{"compound": "Co2 O4 Si1", "space_group": "Pnma, #62", "method": "r2SCAN", "energy of formation [eV/atom]": -1.92, "experiment": "formation enthalpy = -1412 kJ/mol, or -2.0906 eV/atom (olivine, 298.15 K)"}
{"compound": "Mn5Fe4O12", "space_group": "P-1", "method": "r2SCAN+U", "energy of formation [eV/atom]": -1.90}